r²SCAN predicts that the [1-210]-tilt symmetric grain boundary on (20-21) in hcp-Re has a closest Re-Re approach of 2.47 Å.